At the r²SCAN level, Mg1 Se2 Zn1 (#156) (-1% uniaxial strain along [0001]) shows an average lateral strain of 0.280 %.

At the AM05 level, Mn1 Pt10 W1 (#12) (remark: not the ground state) shows a spin polarization P close to the Fermi level of 6.90 % and a largest local magnetic moment (spin contribution) of 3.796 μB.

According to r²SCAN, C6 K2 N6 Ru1 Zn1 (#225) has a formation enthalpy of -0.23 eV/atom.

At the r2SCAN50+SOC level, M-type lutetium tantalate (-2.4% biaxial strain in the (001) plane, other dimensions held) shows a theoretical bandgap of 9.08 eV.

According to PBEsol+SOC, lanthanum oxytelluride (La2O2Te) (#164) has a CBM effective mass of 0.69 m_e.

At the PBEsol+DMFT level, As1 Ba1 O6 Rh1 (#149) (on the lattice of BaRhSbO6) shows a largest long-lived d-shell local moment in the paramagnetic state of 1.308 μB and a largest instantaneous d-shell moment m_inst of 1.833 μB.

At the r²SCAN level, As2 Rh1 Ru1 Y1 (#119) shows a V/N of 17.4 A^3/atom.

According to rev-vdW-DF2, wurtzite BeS (P63mc) has a V/N of 14.4 A^3/atom.

At the GGA-PBEsol level, C1 Ga4 O4 (#82) shows a V/N of 13.0 A^3/atom.

At the HSE level, CaLi2Zn2 (I4/mmm) (on the lattice of CaCu2Zn2) shows a theoretical bandgap of 0.00 eV.

At the GGA-PBEsol level, SnGeSi4 (P3m1) shows a lowest optical phonon frequency at Γ (imaginary shown as negative) of 38.76 cm⁻¹.

According to OFR2, Ni1 P1 Rh1 (#216) has an electronic density of states near the Fermi level (within about 0.2 eV) of 0.534 states/eV per atom and an average Fermi velocity of 4.406 10⁵ m/s.

According to r²SCAN, Cu1 Ni1 Zr4 (#97) has a mass per unit volume of 7.235 g/cm^3, an average distance from each atom to its closest neighbor of 2.720 Å, an a-axis lattice constant of 6.571 Å, a lattice constant c of 5.180 Å and an average distance from the Ni site to its 10 nearest neighbors of 2.746 Å.

At the mBEEF level, Ag3 Au1 La1 (#44) shows an electronic density of states near the Fermi level (within about 0.4 eV) of 0.417 states/eV per atom.

At the PBEsol+D3(BJ) level, As1 Bi1 Ca1 Sr1 Zn1 (#36) shows a theoretical bandgap of 0.21 eV.

At the GGA-PBEsol level, Ag1 Sc1 Ti1 (#129) (remark: without LO-TO splitting) shows a highest optical phonon frequency at Γ of 297 cm⁻¹.